| Compound | Space group | Functional | Result |
|---|---|---|---|
| CaY3Se4 | Cmmm | DFT (r2SCAN) | electron occupation of the 4d subshell per yttrium atom 2.2; electron occupation of the 4p subshell per selenium atom 4.8; barycentre of the filled part of the Se 4p band referenced to the Fermi energy -5.13 eV |
| Mn2ZrNbO8 | Cmmm | hybrid DFT (HSE06) | calculated band-gap energy 0.00 eV |
| trigonal Cs2KSb2Cl9 | P-3m1 | r2SCAN+rVV10 shifted to the HSE06 gap | ordinary-ray index of refraction at a wavelength of 589 nm 2.13; refractive index n in the crystallographic c direction at λ = 589 nm 2.12 |
| orthorhombic Cs5GeAs3 | Pnma | r2SCAN+rVV10 | electron occupation of the 5p subshell per cesium atom 5.9; band center ε_5p − E_VBM of occupied Cs states -9.66 eV; electron occupation of the 4s subshell per germanium atom 1.3; band center ε_4s − E_VBM of occupied Ge states -8.88 eV; electron occupation of the 4p subshell per germanium atom 2.6; electron occupation of the 4s subshell per arsenic atom 1.7 |
| trigonal Ca2(OH)2BrCl | P3m1 | DFT (r2SCAN) | electron effective mass in the ab plane 0.43 mₑ; conduction-band effective mass along c 0.39 mₑ |
| tetragonal intermetallic YPd5Al2 | I4/mmm | DFT (r2SCAN) | compression modulus 148 GPa |
| tetragonal uranium palladium antimonide (UPdSb2) | P4/nmm | DFT (r2SCAN) | atomic volume 23.7 A^3/atom |
| cubic intermetallic WNi4Ir | F-43m | DFT (r2SCAN) | Ni-site μ_spin magnitude (incl. SOC) 0.40 Bohr magnetons; Ir-site μ_spin magnitude (incl. SOC) 0.14 Bohr magnetons; total spin moment (SOC included) 1.60 μB per formula unit |
| tetragonal intermetallic NiPd2Pt | P4mm | DFT (r2SCAN) | closest Ni–Pt contact distance 2.58 Å; closest Ni–Pd contact distance 2.59 Å; Pd–Pd nearest-neighbor distance 2.74 Å |
| C5H10Cl3MoO2 | P-1 | r2SCAN+rVV10 | compression modulus 12 GPa |
| tetragonal intermetallic Ca3Rh2Au | P4/mmm | DFT (r2SCAN) | electronic density of states at the Fermi level N(EF) 0.39 per eV per atom |
| Cs5FeO4 | P21/c | r2SCAN+U+rVV10 | heat of formation -1.51 eV/atom |